When the reaction Br(g) → Br(surface) on Br-covered Al(110) at a coverage of 8.9 Br atoms/nm², starting from the clean surface (periodic surface cell, 0.90 nm² in area) is calculated with RPBE//r²SCAN+rVV10 (remark: r2SCAN+rVV10 missed its lab check; a rebuilt layer, which a real surface needn't reach), the mean energy change of the reaction on going from zero to this coverage is -2.70 eV.

When the reaction HF(g) → F(surface) + 1/2 H2(g) on initially bare Ir(111), after adsorbing 15.7 F per nm² (0.76 nm² cell) is calculated with rev-vdW-DF2//r²SCAN+rVV10 (remark: r2SCAN+rVV10 missed its lab check), the mean energy change of the reaction on going from zero to this coverage is 0.31 eV.

When the reaction O(surface) + Br2(g) → 2 Br(surface) + 1/2 O2(g) on initially bare anatase TiO2(101), after replacing 5.2 O per nm² by 2 Br each (1.16 nm² cell) is calculated with r²SCAN+rVV10 (remark: not checked against measurements; a rebuilt layer, which a real surface needn't reach), the mean energy change of the reaction on going from zero to this coverage is 0.91 eV.

When the reaction OH(surface) + 1/2 Br2(g) → Br(surface) + 1/2 O2(g) + 1/2 H2(g) on bromine-modified amorphous HfO2 in which 6.7 out of 6.7 OH per nm² have been substituted by Br (periodic surface cell, 1.20 nm² in area) is calculated with r²SCAN+rVV10 (remark: not checked against measurements; a rebuilt layer, which a real surface needn't reach; one patch of a glass that a learned potential made), the mean energy change of the reaction on going from zero to this coverage is 1.86 eV.

When the reaction 1/2 H2(g) → H(surface) on MoS2 monolayer with an H adatom density of 2.9 nm⁻² (periodic surface cell, 1.40 nm² in area) is calculated with rev-vdW-DF2//r²SCAN+rVV10 (remark: not checked against measurements), the mean energy change of the reaction on going from zero to this coverage is 1.46 eV and the average reaction energy from 1.4 per nm² to this coverage is 1.44 eV.

When the reaction Cl(g) → Cl(surface) on initially bare Cu(100), after adsorbing 15.8 Cl per nm² (1.01 nm² cell) is calculated with RPBE//r²SCAN+rVV10 (remark: r2SCAN+rVV10 missed its lab check; a rebuilt layer, which a real surface needn't reach), the mean energy change of the reaction on going from zero to this coverage is -2.37 eV.

When the reaction O(surface) + 1/2 S2(g) → S(surface) + 1/2 O2(g) on S-substituted monoclinic ZrO2(-111) (3.0 O/nm² replaced, initially bare surface) (periodic surface cell, 1.33 nm² in area) is calculated with RPBE//r²SCAN+rVV10 (remark: not checked against measurements), the mean energy change of the reaction on going from zero to this coverage is 1.60 eV.

When the reaction 1/2 F2(g) → F(surface) on F/O/Mo(110) (14.3 F nm⁻² adsorbed after ½ ML O in threefold hollows with 2×1 order) (periodic surface cell, 1.12 nm² in area) is calculated with RPBE//r²SCAN+rVV10 (remark: r2SCAN+rVV10 missed its lab check; a rebuilt layer, which a real surface needn't reach), the mean energy change of the reaction on going from zero to this coverage is -2.95 eV and the average reaction energy from 10.7 per nm² to this coverage is -2.74 eV.

We ran RPBE//r²SCAN+rVV10 on the reaction 1/2 F2(g) → F(surface) on initially bare Si0.5Ge0.5(100), with buckled dimers (p(2×2)), after adsorbing 1.6 F per nm² (periodic surface cell, 1.23 nm² in area) (remark: r2SCAN+rVV10 missed its lab check on metals; one random arrangement of the alloy) and found that its mean energy change of the reaction on going from zero to this coverage is -4.11 eV.

We ran r²SCAN+rVV10 on the reaction HF(g) → HF(surface, split or whole) on initially bare α-quartz SiO2(0001), closed by siloxane bridges, after adsorbing 3.5 HF per nm² (1.44 nm² cell) (remark: not checked against measurements; a rebuilt layer, which a real surface needn't reach) and found that its mean energy change of the reaction on going from zero to this coverage is -1.31 eV and its average reaction energy from 2.8 per nm² to this coverage is -1.36 eV.

When the reaction O(surface) + Cl2(g) → 2 Cl(surface) + 1/2 O2(g) on formerly bare MgO(100) after exchanging 5.7 O per nm² for Cl at 2 Cl per O (periodic surface cell, 1.41 nm² in area) is calculated with RPBE//r²SCAN+rVV10 (remark: not checked against measurements; a rebuilt layer, which a real surface needn't reach), the mean energy change of the reaction on going from zero to this coverage is -0.07 eV.

We ran RPBE//r²SCAN+rVV10 on the reaction N(surface) + 3 HF(g) → 3 F(surface) + NH3(g) on formerly bare TiN(100) after exchanging 2.8 N per nm² for F at 3 F per N (periodic surface cell, 0.71 nm² in area) (remark: not checked against measurements; a rebuilt layer, which a real surface needn't reach) and found that its mean energy change of the reaction on going from zero to this coverage is -2.52 eV and its average reaction energy from 1.4 per nm² to this coverage is -2.37 eV.

We ran rev-vdW-DF2//r²SCAN+rVV10 on the reaction F(g) → F(surface) on initially bare NiAl(110), after adsorbing 13.0 F per nm² (0.92 nm² cell) (remark: r2SCAN+rVV10 missed its lab check; a rebuilt layer, which a real surface needn't reach) and found that its mean energy change of the reaction on going from zero to this coverage is -5.45 eV.

We ran HSE06//r²SCAN+rVV10 on the reaction Br(g) → Br(surface) on Br-covered Si(100) at 1.7 Br atoms/nm², starting from the clean p(2×2) buckled-dimer surface (periodic surface cell, 1.18 nm² in area) (remark: r2SCAN+rVV10 missed its lab check on metals) and found that its mean energy change of the reaction on going from zero to this coverage is -3.43 eV.

When the reaction N(surface) + 3/2 Cl2(g) → 3 Cl(surface) + 1/2 N2(g) on initially bare β-Si3N4(10-10), after replacing 4.5 N per nm² by 3 Cl each (1.32 nm² cell) is calculated with HSE06//r²SCAN+rVV10 (remark: not checked against measurements; a rebuilt layer, which a real surface needn't reach), the mean energy change of the reaction on going from zero to this coverage is -5.75 eV.

When the reaction HCl(g) → HCl(surface, split or whole) on (111)-oriented bixbyite In2O3 hydroxylated to 3.4 bridging OH per nm² and then covered with 3.4 adsorbed HCl per nm² (periodic surface cell, 1.78 nm² in area) is calculated with rev-vdW-DF2//r²SCAN+rVV10 (remark: not checked against measurements; a rebuilt layer, which a real surface needn't reach), the mean energy change of the reaction on going from zero to this coverage is -1.48 eV and the average reaction energy from 2.3 per nm² to this coverage is -1.16 eV.

When the reaction O(surface) + Cl2(g) → 2 Cl(surface) + 1/2 O2(g) on formerly bare NiO(100) after exchanging 5.8 O per nm² for Cl at 2 Cl per O (periodic surface cell, 1.38 nm² in area) is calculated with HSE06//r²SCAN+rVV10 (remark: not checked against measurements; a rebuilt layer, which a real surface needn't reach), the mean energy change of the reaction on going from zero to this coverage is -0.56 eV.

We ran rev-vdW-DF2//r²SCAN+rVV10 on the reaction O(g) → O(surface) on 4H-SiC(0001), with one H on each top Si atom, after adsorbing 1.0 O per nm² (periodic surface cell, 0.98 nm² in area) (remark: r2SCAN+rVV10 missed its lab check on metals; on the hexagonally stacked one of this polytype's two terraces) and found that its mean energy change of the reaction on going from zero to this coverage is -6.39 eV.

We ran rev-vdW-DF2//r²SCAN+rVV10 on the reaction O(g) → O(surface) on O-covered Rh(100) at a coverage of 27.9 O atoms/nm², starting from the clean surface (periodic surface cell, 1.15 nm² in area) (remark: r2SCAN+rVV10 missed its lab check; a rebuilt layer, which a real surface needn't reach) and found that its mean energy change of the reaction on going from zero to this coverage is -4.51 eV.

When the reaction NH2(surface) + 1/2 Cl2(g) → Cl(surface) + 1/2 N2(g) + H2(g) on NH2/NH3-terminated AlN(0001) (3:1, one ligand on every top Al) after NH2-to-Cl exchange at 9.0 sites/nm² (periodic surface cell, 1.00 nm² in area) is calculated with HSE06//r²SCAN+rVV10 (remark: not checked against measurements; the polar slab has an unscreened field), the mean energy change of the reaction on going from zero to this coverage is -0.57 eV.

When the reaction H2O(g) → O(surface) + H2(g) on initially bare W(110), after adsorbing 1.2 O per nm² (0.85 nm² cell) is calculated with rev-vdW-DF2//r²SCAN+rVV10 (remark: r2SCAN+rVV10 missed its lab check), the mean energy change of the reaction on going from zero to this coverage is -1.88 eV.

When the reaction Cl(g) → Cl(surface) on initially bare Ni(111), after adsorbing 4.8 Cl per nm² (0.62 nm² cell) is calculated with r²SCAN+rVV10 (remark: this method missed its lab check; its electronic state is in doubt), the mean energy change of the reaction on going from zero to this coverage is -3.89 eV.

When the reaction Br(g) → Br(surface) on Br-covered Ru(0001) at a coverage of 11.9 Br atoms/nm², starting from the clean surface (periodic surface cell, 0.76 nm² in area) is calculated with rev-vdW-DF2//r²SCAN+rVV10 (remark: r2SCAN+rVV10 missed its lab check; a rebuilt layer, which a real surface needn't reach), the mean energy change of the reaction on going from zero to this coverage is -2.63 eV.

When the reaction O(surface) + 2 HF(g) → 2 F(surface) + H2O(g) on surface-fluorinated rutile SnO2(110) with F in terminal (4.7 nm⁻²) and bridging (4.7 nm⁻²) sites, plus 2 F in place of each of 3.1 O atoms per nm² (periodic surface cell, 1.29 nm² in area) is calculated with r²SCAN+rVV10 (remark: not checked against measurements; a rebuilt layer, which a real surface needn't reach; sensitive to the slab's thickness), the mean energy change of the reaction on going from zero to this coverage is -0.39 eV and the average reaction energy from 2.3 per nm² to this coverage is -0.89 eV.

When the reaction Cl(g) → Cl(surface) on GaAs(110) slab, initially bare, with Cl surface coverage of 3.0 atoms per square nanometre (periodic surface cell, 1.35 nm² in area) is calculated with r²SCAN+rVV10 (remark: this method missed its lab check on metals; a rebuilt layer, which a real surface needn't reach), the mean energy change of the reaction on going from zero to this coverage is -3.14 eV.

When the reaction HF(g) → HF(surface, split or whole) on initially bare bixbyite Y2O3(111), after adsorbing 9.3 HF per nm² (1.94 nm² cell) is calculated with RPBE//r²SCAN+rVV10 (remark: not checked against measurements; a rebuilt layer, which a real surface needn't reach), the mean energy change of the reaction on going from zero to this coverage is -1.44 eV and the average reaction energy from 6.2 per nm² to this coverage is -0.94 eV.

We ran r²SCAN+rVV10 on the reaction OH(surface) + HF(g) → F(surface) + H2O(g) on hydroxylated β-Ga2O3(010), with 5.8 terminal OH and 5.8 bridging OH per nm², after replacing 2.9 OH per nm² by F (1.37 nm² cell) (remark: not checked against measurements) and found that its mean energy change of the reaction on going from zero to this coverage is -0.41 eV and its average reaction energy from 0.7 per nm² to this coverage is -0.40 eV.